HSE06+D3 run on Sc2AsPS8 in #1 finished: energy of mixing from ScPS4 and ScAsS4 in the P-1 structure = 1.986 meV/atom